clean amorphous HfO2, MoO2Cl2 adsorbed on a full inhibitor layer of (dimethylamino)trimethylsilane (bound by SiMe3(NMe2) → SiC3H9* + C2H6N*; 0.8 per nm²), 1.19 nm² supercell by r2SCAN+rVV10 (remark: one patch of a glass that a learned potential made) -> shortest adsorbate–surface Cl–Hf distance (Cl of the adsorbate, Hf of the surface) 2.72 Å, shortest adsorbate–surface O–Hf distance (O of the adsorbate, Hf of the surface) 2.28 Å, shortest adsorbate–surface Mo–O distance (Mo of the adsorbate, O of the surface) 1.94 Å, height of the precursor Mo atom above the topmost heavy atom of the undisturbed layer -1.7 Å, net charge of the adsorbed molecule by Bader charge analysis -0.27 e